Calculated properties

clean Si(001)-2×1, reaction C2H2(g) → C2H2* (addition to dangling bonds; one C atom bonds to each site) at neighbouring atoms of two dimers in one row (bare Ge and bare Ge), 2.36 nm² cell | transition-state theory on RPBE//r2SCAN+rVV10 (remark: r2SCAN+rVV10 missed its lab check on barriers; a state with two lone dangling bonds may have a lower, spin-polarized form) | log10 of the number of barrier crossings per second per free site from the gas at 1 Torr, 400 °C: 1.1 | log10 of the number of barrier crossings per second per free site from the gas at 1 Torr, 600 °C: 1.5 | log10 of the number of barrier crossings per second per free site from the gas at 1 Torr, 800 °C: 1.7 | log10 of the number of barrier crossings per second per free site from the gas at 1 Torr, 1000 °C: 1.9
H-terminated Si(001)-(2×1) under +1.5% in-plane strain, reaction Si2H6(g) + H* → SiH3* + SiH4(g) (exchange with a surface group; the molecule's Si atom gives one of its own H atoms to the leaving group, and takes the surface's) at a surface Si atom, 2.44 nm² cell | transition-state theory on RPBE//r2SCAN+rVV10 (remark: not checked against measurements) | log10 of the number of barrier crossings per second per free site from the gas at 1 Torr, 400 °C: -12.7 | log10 of the number of barrier crossings per second per free site from the gas at 1 Torr, 600 °C: -9.1 | log10 of the number of barrier crossings per second per free site from the gas at 1 Torr, 800 °C: -6.9 | log10 of the number of barrier crossings per second per free site from the gas at 1 Torr, 1000 °C: -5.3
hydroxylated low-cristobalite SiO2(101) with 4.9 non-geminal silanols per nm², etch step (*O)3SiF + HF(g) → (*O)2SiF2 + *OH (HF breaking the Si-O back bond), 1.63 nm² cell | transition-state theory on rev-vdW-DF2//r2SCAN+rVV10 (remark: r2SCAN+rVV10 missed its lab check on barriers) | common logarithm of the reaction frequency per free site in s⁻¹ at 25 °C, gas supplied at 1 Torr: -12.0 | common logarithm of the reaction frequency per free site in s⁻¹ at 250 °C, gas supplied at 1 Torr: -5.8 | common logarithm of the reaction frequency per free site in s⁻¹ at 600 °C, gas supplied at 1 Torr: -2.4 | base-10 logarithm of the forward rate constant in s⁻¹ at 25 °C, with the adsorbed state as the initial state: -11.8 | base-10 logarithm of the forward rate constant in s⁻¹ at 250 °C, with the adsorbed state as the initial state: -1.5 | base-10 logarithm of the forward rate constant in s⁻¹ at 600 °C, with the adsorbed state as the initial state: 4.0
monoclinic HfO2(-111) with hydroxyl coverages of 2.3 OH/nm² (terminal) and 2.3 OH/nm² (bridging), reaction O-MoF5* + H2O → O-MoF4(OH)* + HF (co-reactant's ligand exchange; following O-H* + MoF6 → O-MoF5* + HF; the grafted Mo is bonded to two O of the surface), 1.31 nm² cell | transition-state theory on rev-vdW-DF2//r2SCAN+rVV10 (remark: r2SCAN+rVV10 missed its lab check on barriers; a higher saddle may lie on the way; the barrier may be largely the molecule's release from another site; the reference surface relaxed to a lower form) | log10 of the number of barrier crossings per second per free site from the gas at 1 Torr, 300 °C: -3.0 | log10 of the number of barrier crossings per second per free site from the gas at 1 Torr, 400 °C: -2.3 | base-10 logarithm of the rate constant (s⁻¹) at 100 °C, with the adsorbed state as the initial state: -11.0 | base-10 logarithm of the rate constant (s⁻¹) at 200 °C, with the adsorbed state as the initial state: -6.0 | base-10 logarithm of the rate constant (s⁻¹) at 300 °C, with the adsorbed state as the initial state: -2.7 | base-10 logarithm of the rate constant (s⁻¹) at 400 °C, with the adsorbed state as the initial state: -0.4
hydroxylated monoclinic ZrO2(-111), with 4.5 bridging OH per nm², reaction O-Zr(NMe2)3* + H2O → O-Zr(NMe2)2(OH)* + HNMe2 (co-reactant's ligand exchange; following O-H* + Zr(NMe2)4 → O-Zr(NMe2)3* + HNMe2; the grafted Zr is bonded to two O of the surface), 1.33 nm² cell | transition-state theory on rev-vdW-DF2//r2SCAN+rVV10 (remark: r2SCAN+rVV10 missed its lab check on barriers; a higher saddle may lie on the way; the barrier may be largely the molecule's release from another site) | log10 of the number of barrier crossings per second per free site from the gas at 1 Torr, 200 °C: 0.8 | log10 of the number of barrier crossings per second per free site from the gas at 1 Torr, 300 °C: 1.0 | log10 of the number of barrier crossings per second per free site from the gas at 1 Torr, 400 °C: 1.1 | base-10 logarithm of the rate constant (s⁻¹) at 100 °C, with the adsorbed state as the initial state: -2.1 | base-10 logarithm of the rate constant (s⁻¹) at 200 °C, with the adsorbed state as the initial state: 1.0 | base-10 logarithm of the rate constant (s⁻¹) at 300 °C, with the adsorbed state as the initial state: 3.0
Ge(111), with one H on each top Ge atom, etch step (*Ge)SiHF2 + HCl(g) → *GeH + SiHClF2(g) (HCl breaking the last Si-Ge back bond), 1.25 nm² cell | transition-state theory on RPBE//r2SCAN+rVV10 (remark: r2SCAN+rVV10 missed its lab check on barriers) | decadic logarithm of the barrier-crossing frequency per vacant site in s⁻¹ from the gas at 1 Torr and 25 °C: -23.4 | decadic logarithm of the barrier-crossing frequency per vacant site in s⁻¹ from the gas at 1 Torr and 250 °C: -12.4 | decadic logarithm of the barrier-crossing frequency per vacant site in s⁻¹ from the gas at 1 Torr and 600 °C: -6.4